{"formula": "NaLaHfSnO6", "sg": "I-4", "xc": "DFT-PBEsol", "remark": "doubtful", "harmonic average of the effective mass of holes over crystal directions [m0]": 1.661}
{"formula": "hcp Cd", "sg": "P63/mmc", "xc": "DFT-PBEsol", "near-Fermi-level density of states (DOS, window half-width ≈ 0.2 eV) [states/eV per atom]": 0.285}